## CH4MoN2O4 in P2/c
r2SCAN+rVV10 shifted to the HSE06 gap results
refractive index at long wavelengths: 1.89
electronic permittivity: 3.57
refractive index at 589 nm: 1.94
birefringence at long wavelengths: 0.086
birefringence at 589 nm: 0.091
Abbe number: 26

## CaAgAl4 in Cmcm
DFT-r2SCAN results
volume: 19.4 Å³/atom

## PbCd3(CO3)4 in R32
DFT-r2SCAN results
field gradient Vzz (Pb): -8.20 ×10²¹ V/m²
field gradient's asymmetry (Pb): 0.00
field gradient Vzz (Cd): -1.83 ×10²¹ V/m²
field gradient's asymmetry (Cd): 0.32

## MgPd6Ga5 in Cmmm
DFT-r2SCAN results
plasma frequency: 6.77 eV
rms Fermi velocity: 8.93 ×10⁵ m/s
resistivity times mean free path: 9.84 ×10⁻¹⁶ Ω m²
lowest plasma frequency: 6.59 eV
highest plasma frequency: 7.10 eV
resistivity times mean free path along best axis: 9.03 ×10⁻¹⁶ Ω m²

## NaYbSiO4 in Pnma
DFT-r2SCAN results
computed least direct gap: 0.85 eV
computed band gap with spin-orbit coupling: 0.68 eV

## SrMnCl5 in C2/c
r2SCAN+U+rVV10 results
computed least direct gap: 1.33 eV

## Rb2Sn4O7 in P-1
DFT-r2SCAN results
nearest neighbours (Sn–O): 2.04 Å
nearest neighbours (Rb–O): 2.84 Å

## Mg14ZrBi in Amm2
DFT-r2SCAN results
volume: 22.8 Å³/atom